Computed values

RbK₂H₂F (I4/mmm, No. 139) / PET-MAD-S 1.6 (machine-learned potential) / enthalpy of formation: -1.16 eV per atom
WTiMo₂Te₈ (tungsten titanium molybdenum telluride) (Pmm2, No. 25) / rVV10 / enthalpy of formation: -0.19 eV per atom
ordered Cd₀.₂₅Hg₀.₇₅Te (Amm2, No. 38) / PBEsol / enthalpy of formation: -0.16 eV per atom
BaCaAgAu₂ intermetallic (I4̄m2, No. 119) / PBEsol / enthalpy of formation: -0.56 eV per atom
LiBa₂CuBi₂ intermetallic (P6̄m2, No. 187) / PET-MAD-S 1.6+D3(BJ) (machine-learned potential) / enthalpy of formation: -0.85 eV per atom
B₇AlN₄P₄ (P3m1, No. 156) / PBEsol / enthalpy of formation: -0.46 eV per atom
Sr₄MgO₅ (strontium magnesium oxide) (I4/mmm, No. 139) / WC (remark: doubtful: it includes the strain energy of another functional's geometry) / enthalpy of formation: -2.69 eV per atom
InGaSSe₂ (Cc, No. 9) / N12 (remark: doubtful: it includes the strain energy of another functional's geometry) / enthalpy of formation: -0.53 eV per atom
KLaTi₂O₆ (potassium lanthanum titanium oxide) (Imm2, No. 44) / BEEF-vdW / enthalpy of formation: -3.07 eV per atom
chalcopyrite silver aluminum selenide (I4̄2d, No. 122) / LDA / enthalpy of formation: -0.58 eV per atom
Na₂GeN₂ (I4/mmm, No. 139) / PBEsol / enthalpy of formation: 0.12 eV per atom
BaAg₂GeS₄ (I222, No. 23) / r²SCAN / enthalpy of formation: -0.95 eV per atom
PtAgCuAl (P42/mmc) / r²SCAN / enthalpy of formation: -0.37 eV per atom
Sr₂HgO₃ (strontium mercury oxide) (I4/mmm, No. 139) / HSE06 / enthalpy of formation: -1.93 eV per atom
YHf₂NbO₈ (yttrium hafnium niobium oxide) (I4̄, No. 82) / r2SCAN+rVV10 / enthalpy of formation: -3.63 eV per atom
Cd₃HgSSe₂Te (Cm, No. 8) / PET-OMat-S (machine-learned potential) / enthalpy of formation: -0.47 eV per atom